Calculated properties

Compound & Case & Functional & Remark & Lower bound on log10 of the ratio of uptake rates, Mo(110) to Si3N4, at 250 °C & Lower bound on log10 of the ratio of uptake rates, Mo(110) to Si3N4, at 350 °C & Upper limit of the common logarithm of the uptake rate on Mo(110) divided by that on Si3N4, 250 °C & Upper limit of the common logarithm of the uptake rate on Mo(110) divided by that on Si3N4, 350 °C \\
\hline
bare Mo(110) versus amorphous Si3N4 with surface densities of 4.3 nm⁻² NH2 and 4.3 nm⁻² NH & initial uptake of bis(tert-butylimido)bis(dimethylamido)molybdenum after the inhibitor (dimethylamino)trimethylsilane (100 Pa; a full layer wherever it stays), precursor at 10 Pa & transition-state theory on r²SCAN+rVV10 (no better than guessing on published processes) & this method missed its lab check on sticking probabilities; first steps on ideal surfaces, not a film's selectivity; one patch of a glass that a learned potential made; the limits are for a further step that takes 1 s or no time; the slab has a lower form; this approach missed its lab check on selectivity; uptake on Mo(110) may be too low & -8.3 & -9.3 & -5.9 & -5.1 \\